DFT results

Formula	System	Theory	Remark	Minimum removal energy over the sites sampled, any ligands coming from the surface [eV]
aluminum (110) surface, bare before adsorption, with 8.9 × 10¹⁴ O atoms/cm² adsorbed	removal of one surface atom as Al(g), A = 0.90 nm² per surface cell	r2SCAN+rVV10	not checked against measurements; a rebuilt layer, which a real surface needn't reach; an upper bound	3.89